Simulation summary

gas-phase electron-impact dissociative ionization e + TaCl3(OH) → TaCl2(OH)⁺ + Cl + 2e / PBE0-D3(BJ)//ωB97X-D3(BJ) (remark: not checked against measurements) / thermochemical onset at 0 K 11.44 eV
Si–O cleavage by HF at Si(OH)2-O in the Si(OH)2O(SiH2O)2 ring (strained-SiO2 cluster model, aqueous), plus 3 explicit H2O, etchant conc. 1 M, proceeding associatively / r²SCAN-D4/SMD//B3LYP-D4 (remark: this method missed its lab check) / Gibbs free energy barrier at 25 °C (largest rise from the reactants or any preceding minimum) 45.5 kJ mol⁻¹ / log₁₀(k_TST/s⁻¹) per bond (25 °C, [etchant] = 1 M) 4.8
elementary step Mo(acac)2* + O* → Mo(CH3C(O)CHC(CH2)O)(acac)* + OH* over Mo(321), acac: acetylacetonate / rev-vdW-DF2 (remark: this method missed its lab check) / ΔE‡ from the separately adsorbed reactants 1.01 eV
Ru in P6_3/mmc, hexagonal, open step edge parallel to [1-100] between (0001) terraces, vicinal (11-28), 5.4 Å terraces, step height 1 ML, no reconstruction, avg. of 2 alternating steps, avg. over Ru sites with CN = 9 for r_cut = 3.15 Å / DFT (PBEsol) / displacement u_⊥ from the bulk lattice site (normal to the vicinal plane, positive outwards) -0.07 angstrom / average relative bond-length change Δd/d_bulk -1.8 % / centre of gravity of the occupied d states referenced to the Fermi energy -2.86 eV
hydroxylated monoclinic HfO2(-111), with 2.3 terminal OH and 2.3 bridging OH per nm², band of the bend of OH bonded to two Hf (the 4th highest in wavenumber of 4 such; one mode per cell) at the reacting site before the step (O)2HfCl2* + H2O → (O)2HfCl(OH)* + HCl (earlier: HfCl4 binds at O-H and loses Cl as HCl, then the grafted group loses Cl as HCl to another O-H), 1.3 nm² cell / DFT (PBEsol) (remark: such values missed their lab check in r2SCAN+rVV10) / harm. freq. 851 cm^-1
HI adsorbed on Si(111), with one H on each top Si atom, coverage 0.87 per nm², intact / r²SCAN+rVV10 / total Bader charge summed over the adsorbate atoms, net of nuclear charge -0.01 e / vacuum level shift ΔE_vac due to adsorption 0.15 eV
amorphous phase of InGaZnO4 (3 K/ps quench), O atom (bonded to 3 In and 1 Zn; 2.70 Å from the defect) at interstitial H (charge +1; as a hydroxyl; nearest metals Zn at 2.4 Å, Zn at 2.5 Å, In at 2.6 Å, In at 2.8 Å and Ga at 3.3 Å) / LAK on r²SCAN geometries (remark: such values missed their lab check; a learned potential made the glass) / ¹⁷O QCC (C_Q) -1.98 MHz
the aqueous cleavage of the Si-N bond of Si(OH)3-N(SiH3)2 (a cluster model of silicon nitride) by water (helped by ethylenediamine), 3 further explicit waters, etchant at 1 mol/L, associative path / PBE0-D3(BJ)/SMD//B3LYP-D4 (remark: this method missed its lab check; ωB97M-V's Si-N barriers are far below those from measured etch rates) / Gibbs free energy barrier at 25 °C (largest rise from the reactants or any preceding minimum) 63.8 kJ mol⁻¹ / log₁₀(k_TST/s⁻¹) per bond (25 °C, [etchant] = 1 M) 1.6
gaseous GeClI2⁺, cation of: chlorodiiodogermyl radical / ωB97M-V//ωB97X-D3(BJ) / spin multiplicity of the ground state 1
amorphous InZnO_x (In/Zn = 1/1), Zn atom (bonded to 4 O; 3.57 Å from the defect) at an O vacancy holding one H (charge +1; as H on metal; the missing O was bonded to 3 In and 1 Zn; nearest metals Zn at 2.0 Å, In at 2.2 Å, In at 2.2 Å, In at 2.7 Å and Zn at 3.3 Å) / HSE06 on r²SCAN geometries (remark: such values missed their lab check; a learned potential made the glass) / C_Q (e²qQ/h) of ⁶⁷Zn 29.2 MHz
amorphous SiO2 network, reaction Si-O + HBr → Si-Br + H-O of one molecule with one Si-O bond, bond with min. E_TS among those tested / PBE0-D3(BJ) on r²SCAN+rVV10 geometries (remark: barely checked against measurements; a learned potential made the glass; probably about 0.2 eV too low, to judge by coupled cluster on molecules) / activation energy relative to the molecule's lowest-energy state next to the bond 0.88 eV
hydrogenated amorphous silicon nitride (a-SiN:H, 20 at.% H, Si44N62H26 supercell), reaction Si-H + H2O → Si-OH + H2 of one molecule with one Si-H bond, evaluated at one typical 1.48 Å bond, with the attacked Si centre forming one Si–H bond (1.48 Å) and three Si–N bonds (1.73, 1.74, 1.81 Å), and the displaced H linked to 1 Si / rev-vdW-DF2 on r²SCAN+rVV10 geometries (remark: the same calculation in r2SCAN+rVV10 missed its lab check on reaction energies; the glass is a bond-switching model) / E_products − E_reactants (free molecule and empty glass as reactants, byproduct removed to the gas phase) -0.94 eV
Br_Si in CoSi2(111) (Si termination, depth 1.5 Å) / rev-vdW-DF2 (remark: this method missed its lab check on pure metals; the thin clean slab is slightly more stable with its upper planes slid; metastable, as the impurity lies over 1 eV lower away from the site) / E_sub (Br from HBr(g) − ½H2(g), Si to Si(s)) 3.06 eV / energy of segregation from the corresponding site 6.1 Å deep to this site (negative if favorable) 0.01 eV
β-Si3N4 in P6_3/m, hexagonal, Fe substituting for Si, spin magnetic moments of 4 and 5 μB in charge states 0 and -1, respectively / DD-r²SCAN (remark: the spin is unsure; may be a broken-symmetry spin state) / generalised configuration coordinate offset ΔQ between the 0 and -1 charge states 1.06 amu^½ Å / maximum displacement of any atom between the q = 0 and q = -1 geometries 0.10 angstrom
(111) surface of iridium with 25% of its fcc hollows occupied by oxygen in a 2×2 superstructure, C atom (bonded to 2 F, and to Ir of the surface) of intact adsorbed CF2, adsorption density 0.98 nm⁻² / PBEsol ΔSCF on r²SCAN+rVV10 geometries (remark: not checked against measurements; at best metastable, as a reacted form is lower) / C 1s chemical shift from carbon bonded to 2 F in the free CF2 molecule, vacuum-referenced by adding the adsorbate-free surface's work function -4.67 eV
a free-standing (101) film of 8 cation layers cut from polar orthorhombic (Pca21) ZrO2, polar axis c, at +3% biaxial strain, bare / one-shot HSE06 on r²SCAN+rVV10 orbitals and geometries (remark: this method missed its lab check; it may have no barrier to the lower form; only metastable; the k-mesh can miss a band edge) / bulk-referenced ionization potential of the positively polarized surface 6.60 eV / ionization energy from the bulk VBM at the negative polar surface 7.48 eV
SrTiO3 (perovskite, 8 f.u. cell, 4 Ba in place of Sr), one quasi-random cell, (001) film clamped to the lattice of LaNiO3, space group P42mc, pseudocubic axes a ≤ b / DFT-LDA (remark: not checked against measurements; functionals give different forms of the perovskite cell; for one orientation of the dopants; the cell is polar, so this may be a frozen ferroelectric's response; omits the quantum motion that keeps real SrTiO3 non-polar; includes local shifts around the defects) / ionic contribution to the polarization based on formal charges 41.8 μC/cm²
gas-phase dissociative ionization e⁻ + GaMe(OSiH3) → Ga(OSiH3)⁺ + CH3 + 2 e⁻ / ωB97M-V//ωB97X-D3(BJ) (remark: not checked against measurements) / thermochemical onset at 0 K 10.45 eV
reaction [Ru(H2O)6]³⁺ + C2F3O2⁻ ⇌ [Ru(C2F3O2)(H2O)5]²⁺ + H2O in aqueous solution, ligand, in any protonation state: trifluoroacetate / ωB97M-V/SMD//B3LYP-D4 with no outer waters (remark: this method missed its lab check; the method's mean absolute error on like measurements is 8.1 log units) / decadic logarithm of the complexation constant at 25 °C 8.7 / standard Gibbs free energy change for the reaction at 25 °C -49.5 kJ mol⁻¹
the gas-phase ion-pair formation e⁻ + FeBr2 → FeBr⁺ + Br⁻ + e⁻ / PBE0-D3(BJ)//ωB97X-D3(BJ) (remark: not checked against measurements) / thermochemical onset at 0 K 8.62 eV
ordinary Ga–O bond in the vicinity of the interface of amorphous Al2O3 on amorphous In3GaZn2O8, 0.4 Å into the amorphous Al2O3 from interface 1, total charge 0, reaction: Ga-O + NH3 → Ga-NH2 + H-O / HISS (remark: one path at one site in one model; a doubtful saddle; no saddle lies above both ends; the products have a lower arrangement; not checked against measurements) / reverse barrier 0.00 eV
bare W(110) versus amorphous Si3N4 with 4.3 NH2 and 4.3 NH per nm², initial uptake of MoCl5 after the inhibitor thiophene (100 Pa; a full layer wherever it stays), precursor at 10 Pa / transition-state theory on optB88-vdW//r²SCAN+rVV10 (no better than guessing on published processes) (remark: r2SCAN+rVV10 missed its lab check on sticking probabilities; first steps on ideal surfaces, not a film's selectivity; one patch of a glass that a learned potential made; the limits are for a further step that takes 1 s or no time; the slab has a lower form; this approach missed its lab check on selectivity; uptake on Si3N4 may be too high; uptake on W(110) is rough) / minimum log10 ratio of the uptake rate on W(110) to that on Si3N4 at 250 °C -1.4 / minimum log10 ratio of the uptake rate on W(110) to that on Si3N4 at 400 °C -5.0 / minimum log10 ratio of the uptake rate on W(110) to that on Si3N4 at 550 °C -6.9 / upper estimate of log10 of the uptake rate on W(110) relative to Si3N4 at 250 °C 0.0 / upper estimate of log10 of the uptake rate on W(110) relative to Si3N4 at 400 °C 0.0 / upper estimate of log10 of the uptake rate on W(110) relative to Si3N4 at 550 °C 0.4
cubic BN, Al in an interstitial position, 1×10²⁰ cm⁻³ of defects in the +3 charge state, neglecting phonon-carrier scattering / PBEsol (partly with r²SCAN force constants) + T-matrix and Boltzmann transport (remark: the same calculation in r2SCAN missed its lab check on dopants that give free carriers; the defect's scattering is probably a little low) / lattice contribution to the thermal conductivity at 200 K 565 W m⁻¹ K⁻¹ / lattice contribution to the thermal conductivity at 400 K 227 W m⁻¹ K⁻¹ / lattice contribution to the thermal conductivity at 600 K 183 W m⁻¹ K⁻¹
polar Pca2₁ phase of ZrO2 with 12.5 cat.% Ta and N on 6.25% of anion sites, fully relaxed, single Zr28Ta4O60N4 SQS / DFT (PBEsol) (remark: not checked against measurements) / Hill bulk modulus, B_H 214 GPa / shear modulus (Voigt–Reuss–Hill average) 106 GPa
amorphous In-Ga-Zn oxide (In:Ga:Zn = 1:3:6), Zn atom (bonded to 4 O; 3.30 Å from the defect) at an O vacancy holding two H (charge 0; as two H on metals; the missing O was bonded to 1 Ga and 3 Zn; nearest metals Zn at 2.0 Å, Zn at 2.1 Å, Ga at 2.6 Å, Zn at 2.8 Å and Zn at 3.3 Å) / HSE06 on r²SCAN geometries (remark: such values missed their lab check; a learned potential made the glass) / C_Q (e²qQ/h) of ⁶⁷Zn 27.5 MHz
CH3C(CH)N(a) → CH3C(C)N(a) + H(a) on the Co(0001) facet / harmonic transition-state theory on optB88-vdW//rev-vdW-DF2 (remark: the same calculation in rev-vdW-DF2 missed its lab check on barriers) / log10 of the forward rate constant in s⁻¹ at 200 °C 6.8 / log10 of the forward rate constant in s⁻¹ at 300 °C 8.0 / log10 of the forward rate constant in s⁻¹ at 400 °C 8.8 / log10 of the reverse rate constant in s⁻¹ at 300 °C, per site at unit coverages 8.2
reaction C2H5* → CH3CH* + H* on Ru/Si-terminated CsCl-type RuSi(110) / optB88-vdW//rev-vdW-DF2 (remark: the same calculation in rev-vdW-DF2 missed its lab check) / reaction barrier measured from the adsorbed reactant 0.93 eV
bare, unpassivated (110) RuAl, C atom (in C14H17Ru; bonded to 2 C and Ru, and to Ru of the surface) of reacted Ru(EtCp)2 (split into C14H17Ru (on Al and Ru) and H (on Ru)), adsorption density 1.00 nm⁻² / RPBE ΔSCF on r²SCAN+rVV10 geometries (remark: its lab check passed, but had no case like this; other products may be lower) / BE(C 1s) relative to the Fermi edge with single-line experimental calibration 284.37 eV
amorphous InGaO_x (In/Ga = 1/5), O atom (bonded to 3 Ga; 2.90 Å from the defect) at interstitial H (charge -1; as H on metal; nearest metals Ga at 1.6 Å, Ga at 2.6 Å, Ga at 3.1 Å, Ga at 3.2 Å and Ga at 3.3 Å) / DFT (r2SCAN) (remark: not checked against measurements; a learned potential made the glass; usually not the lowest form at this charge; without the cell's charged background, about 0.2 eV higher per unit of positive charge; with the core hole its sign may differ) / O 1s binding energy shift without final-state effects, relative to the O average in the defect-free film -0.24 eV / O 1s BE shift (initial state only, same atom, defective minus pristine) -0.08 eV
pristine (100) surface of TiN, reaction [C2H3O2]* + Mo(MeCp)(CO)2(NO) → [C2H3O2]Mo(MeCp)(CO)(NO)* + CO (Mo(MeCp)(CO)2(NO) = dicarbonyl(methylcyclopentadienyl)(nitrosyl)molybdenum) at a full inhibitor layer of acetic acid (bound by AcOH → C2H3O2* + ½ H2; 5.6 per nm²), 1.78 nm² periodic slab, gas held at 10 Pa / transition-state theory on rev-vdW-DF2//r²SCAN+rVV10 (remark: not checked against measurements; a higher saddle may lie on the way; an unconfirmed saddle; its electronic state is in doubt; other bonds change too; with estimated vibrations) / log10(net TOF / s⁻¹) at 150 °C, without competing reactions -27.4 / log10(net TOF / s⁻¹) at 250 °C, without competing reactions -22.8 / log10(net TOF / s⁻¹) at 350 °C, without competing reactions -19.7
gas-phase ion-pair formation e⁻ + RuEt(CO) → RuEt⁻ + CO⁺ + e⁻ / ωB97M-V//ωB97X-D3(BJ) (remark: not checked against measurements; spin-contaminated) / thermochemical onset at 0 K 15.71 eV
the reaction CHC* → CH* + C* on Rh(111) / optB88-vdW//rev-vdW-DF2 (remark: the same calculation in rev-vdW-DF2 missed its lab check) / reaction barrier measured from the adsorbed reactant 0.86 eV